DFT results

According to HSE06 (relaxed in HSE06), a single F-for-O substitution in an amorphous oxide with cation composition In:Ga:Zn = 1:1:4 (oxygen position formerly bound to zinc at 1.91, 1.95 and 1.96 Å and indium at 2.18 Å, Fermi level at the bottom of the conduction band, relative to half a molecule each of F2 and O2) (remark: a learned potential made the glass; not checked against measurements; one site in one model; includes a lasting rearrangement of the glass) has a formation energy in charge state -1 of 1.09 eV.
According to r²SCAN-D4//ωB97X-D3(BJ), gaseous AsCl2(SMe) (name: dichloro(methanethiolato)arsine) (remark: not checked against measurements) has a vertical ionization energy of 9.37 eV, an adiabatic ionization energy of 8.96 eV, a VEA of 0.32 eV, an adiabatic electron affinity (AEA) of 1.73 eV and an anion VDE of 2.96 eV.